DFT results

DFT (r2SCAN) gives lithium manganese hydride (LiMnH3) [Pmmn, orthorhombic] a nearest neighbours (Mn–H) of 1.73 Å and a nearest neighbours (Li–H) of 1.83 Å.

DFT (r2SCAN) gives the Ti-Cu-Ga compound TiCuGa [Immm, orthorhombic] a nearest neighbours (Cu–Ga) of 2.39 Å and a nearest neighbours (Ti–Cu) of 2.77 Å.

DFT (r2SCAN) gives the Sr-Ru-Ga compound Sr2Ru2Ga3 [C2/m, monoclinic] a nearest neighbours (Ru–Ga) of 2.50 Å and a nearest neighbours (Sr–Ru) of 3.04 Å.

DFT (r2SCAN) gives the Ta-Nb-Co compound Ta5Nb2Co6 [R-3m, rhombohedral] a nearest neighbours (Co–Co) of 2.41 Å, a nearest neighbours (Ta–Co) of 2.50 Å, a nearest neighbours (Nb–Nb) of 2.54 Å and a nearest neighbours (Ta–Nb) of 2.71 Å.

DFT (r2SCAN) gives sodium copper oxide (Na2CuO2) [Immm, orthorhombic] a nearest neighbours (Cu–O) of 1.96 Å and a nearest neighbours (Na–O) of 2.30 Å.

r²SCAN+rVV10 gives PbBi6Te10 [R-3m] a nearest neighbours (Bi–Te) of 3.06 Å and a nearest neighbours (Pb–Te) of 3.22 Å.

r²SCAN+rVV10 gives strontium iridium chloride (SrIrCl6) [C2/c, monoclinic] a nearest neighbours (Ir–Cl) of 2.30 Å and a nearest neighbours (Sr–Cl) of 2.99 Å.

r²SCAN+rVV10 predicts that SrTeS2 [C2/c] has a nearest neighbours (Te–S) of 2.43 Å and a nearest neighbours (Sr–S) of 2.96 Å.

DFT (r2SCAN) predicts that scandium iron platinum silicide (Sc2FePt3Si4) [P-4m2, tetragonal] has a nearest neighbours (Pt–Si) of 2.36 Å, a nearest neighbours (Fe–Si) of 2.41 Å and a nearest neighbours (Sc–Si) of 2.93 Å.

DFT (r2SCAN) gives the Y-Co-In compound Y5Co5In [Cmcm, orthorhombic] a nearest neighbours (Co–Co) of 2.21 Å, a nearest neighbours (Co–In) of 2.72 Å and a nearest neighbours (Y–Co) of 2.90 Å.

r²SCAN+rVV10 predicts that cesium thallium telluride (CsTl3Te2) [Immm, orthorhombic] has a nearest neighbours (Tl–Tl) of 3.14 Å, a nearest neighbours (Tl–Te) of 3.17 Å and a nearest neighbours (Cs–Te) of 3.89 Å.

DFT (r2SCAN) gives yttrium iridium germanide (Y5IrGe2) [Pnma, orthorhombic] a nearest neighbours (Y–Ir) of 2.72 Å and a nearest neighbours (Y–Ge) of 3.02 Å.

r²SCAN+rVV10 predicts that C7H4OCl2 [P21, monoclinic] has a nearest neighbours (C–H) of 1.08 Å, a nearest neighbours (C–O) of 1.22 Å, a nearest neighbours (C–C) of 1.38 Å and a nearest neighbours (C–Cl) of 1.72 Å.

DFT (r2SCAN) gives MoRb2O2F4 [Cmc21, orthorhombic] a nearest neighbours (Mo–O) of 1.72 Å, a nearest neighbours (Mo–F) of 1.90 Å and a nearest neighbours (Rb–F) of 2.84 Å.

DFT (r2SCAN) gives the La-Cu compound La2Cu3 [Cmcm, orthorhombic] a nearest neighbours (Cu–Cu) of 2.48 Å and a nearest neighbours (La–Cu) of 3.02 Å.

DFT (r2SCAN) predicts that the Ti-Zn compound TiZn2 [Fd-3m, cubic] has a nearest neighbours (Zn–Zn) of 2.50 Å and a nearest neighbours (Ti–Zn) of 2.93 Å.